Simulation summary

r²SCAN predicts that Li5MgGaAl (R3m) has an energy of formation of -0.17 eV per atom.
r2SCAN+rVV10 predicts that Ga₇As₅Se₂I₂ (Imm2, orthorhombic) has an energy of formation of -0.52 eV per atom.
r²SCAN gives Pb₂SbTe (R-3m, rhombohedral) an energy of formation of -0.17 eV per atom.
r²SCAN gives MoTcRh2 (P4/mmm) an energy of formation of -0.17 eV per atom.
r2SCAN+rVV10 predicts that MgCl₂·2H₂O (C2/m, monoclinic) has an energy of formation of -1.51 eV per atom. When it is measured, the formation enthalpy is -305.86 kcal/mol for MgCl2(H2O)2, or -1.4737 eV/atom (298 K).
r²SCAN predicts that TiCdRb₂Se₄ (Fddd, orthorhombic) has an energy of formation of -1.30 eV per atom.
r²SCAN predicts that Au₂CuKS₂ (P2/c, monoclinic) has an energy of formation of -0.55 eV per atom.
r2SCAN+rVV10 predicts that In₄CdSb₄S (R3m, rhombohedral) has an energy of formation of -0.28 eV per atom.
r2SCAN+rVV10 gives InLa₃SrSe₃ (Pm-3m, cubic) an energy of formation of -1.86 eV per atom.
r²SCAN predicts that BiCs₂H (Cmcm, orthorhombic) has an energy of formation of -0.40 eV per atom.
r²SCAN gives half-Heusler PdDySb an energy of formation of -1.26 eV per atom.
r2SCAN+rVV10 predicts that AlI₂Br (Cmc2₁, orthorhombic) has an energy of formation of -0.86 eV per atom.